First-principles data

| Compound | Symmetry | System | Theory | Result |
|---|---|---|---|---|
| tetragonal La₂CuAl₇ | P4mm, no. 99 | Ba on the La site (next to 16 Al), 25% Ba | r2SCAN | average DOS within approximately ±0.4 eV of the Fermi level 0.297 states/eV per atom |
| 1T-niobium disulfide | - | two-dimensional structure, 2 layers | optB88-vdW | WF 5.6 eV |